Calculations on BeTe(110) [F$\bar{4}$3m]/AlAs(110) [F$\bar{4}$3m] with r2SCAN+rVV10 with dielectric-dependent hybrid r2SCAN band edges (remark: this method missed its lab check) yield a CBO (BeTe relative to AlAs) of 0.71 eV.
Experiment gives the interface of InAs with GaSb a conduction band offset of 0.88 eV (GaSb's edge is the higher, 300 K). With r2SCAN+rVV10 with dielectric-dependent hybrid r2SCAN band edges, we obtain for InAs(100) [F$\bar{4}$3m]/GaSb(100) [F$\bar{4}$3m], coincidence cell 2 (remark: this method missed its lab check) a CBO (InAs relative to GaSb) of -0.86 eV.
Experimentally, the interface of AlSb with InAs has a conduction band offset of 1.35 eV (AlSb's edge is the higher, 300 K). Calculations on AlSb(110) [F$\bar{4}$3m]/InAs(110) [F$\bar{4}$3m] with r2SCAN+rVV10 with HSE06 band edges (remark: this method missed its lab check) yield a CBO (AlSb relative to InAs) of 1.45 eV.
Calculations on GaSb(110) [F$\bar{4}$3m]/CuInTe$_2$(110) [I$\bar{4}$2d] with r2SCAN+rVV10 (remark: this method missed its lab check) yield a CBO (GaSb relative to CuInTe$_2$) of 0.13 eV.
Calculations on F-43m CdS(110) on F-43m GaAs(110) with r2SCAN+rVV10 (remark: this method missed its lab check) yield a CBO (CdS relative to GaAs) of -0.64 eV.
Calculations on GaN(110) [F$\bar{4}$3m]/BP(110) [F$\bar{4}$3m] with hybrid DFT (HSE06) (remark: this method missed its lab check) yield a CBO (GaN relative to BP) of -0.99 eV.
In the lab, the interface of ZnTe with CdSe shows a conduction band offset of 1.35 eV (ZnTe's edge is the higher, film). Calculations on ZnTe(110) [F$\bar{4}$3m]/CdSe(110) [F$\bar{4}$3m] with hybrid DFT (HSE06) (remark: this method missed its lab check) yield a CBO (ZnTe relative to CdSe) of 1.54 eV.
Calculations on AlAs(100) [F$\bar{4}$3m]/ZnSe(100) [F$\bar{4}$3m], coincidence cell 2 with r2SCAN+rVV10 with HSE06 band edges (remark: this method missed its lab check) yield a CBO (AlAs relative to ZnSe) of -0.24 eV.
Calculations on CuAlS$_2$(110) [I$\bar{4}$2d]/CuGaS$_2$(110) [I$\bar{4}$2d] with r2SCAN+rVV10 with dielectric-dependent hybrid r2SCAN band edges (remark: this method missed its lab check) yield a CBO (CuAlS$_2$ relative to CuGaS$_2$) of 0.75 eV.
Calculations on CuAlSe$_2$(110) [I$\bar{4}$2d]/AlAs(110) [F$\bar{4}$3m] with hybrid DFT (HSE06) (remark: this method missed its lab check) yield a CBO (CuAlSe$_2$ relative to AlAs) of 0.12 eV.
Calculations on P63mc ZnO(11-20) on F-43m GaP(100) with hybrid DFT (HSE06) (remark: this method missed its lab check) yield a CBO (ZnO relative to GaP) of -1.09 eV.
With hybrid DFT (HSE06), we obtain for AlSb(110) [F$\bar{4}$3m]/InP(110) [F$\bar{4}$3m] (remark: this method missed its lab check) a CBO (AlSb relative to InP) of 0.98 eV.